Within r²SCAN ΔSCF on r²SCAN+rVV10 geometries, a surface N atom (bonded to H and 2 Si; 0.3 Å below the adsorbate-free surface's top heavy atom) beside reacted H2 (split into H (on N) and H (on Si)) on bare β-Si₃N₄ (0001) surface (coverage 0.67 per nm²) (remark: its lab check passed, but had no case like this; the surface is metastable, as it has a lower form; other products may be lower) is found to have a core-level N 1s binding energy (from the vacuum level of the adsorbate-free surface, calibrated to one measured line) of 404.28 eV, a core-level N 1s binding-energy shift (relative to the substrate's own line) of 1.64 eV, an initial-state part of the N 1s shift (relative to the substrate's own line) of 1.28 eV and a final-state (screening) part of the N 1s shift (relative to the substrate's own line) of 0.36 eV.
Within HSE06 ΔSCF on r²SCAN+rVV10 geometries, an N atom (in C6H19HfN3; bonded to 2 C and Hf) of reacted Hf(NMe2)4 (split into C6H19HfN3 (with H from the slab, on Hf and O) and C2H7N (with H from the slab, with no bond to the surface)) on hydroxylated monoclinic HfO2(-111), with 2.3 terminal OH, 2.3 bridging OH and 2.3 H2O per nm² (coverage 0.76 per nm²) (remark: its lab check passed, but had no case like this; other products may be lower) is found to have a core-level N 1s binding energy (from the vacuum level of the adsorbate-free surface, calibrated to one measured line) of 402.46 eV.
A surface N atom (bonded to 5 Ti, and to Zn of the adsorbate; level with the adsorbate-free surface's top heavy atom) beside intact adsorbed ZnMe2 on clean TiN(100) surface (coverage 0.86 per nm²) was studied in PBEsol ΔSCF on r²SCAN+rVV10 geometries (remark: its lab check passed, but had no case like this), where its core-level N 1s binding energy (from the Fermi level, calibrated to one measured line) equals 397.30 eV and its core-level N 1s binding-energy shift (relative to the substrate's own line) equals -0.14 eV.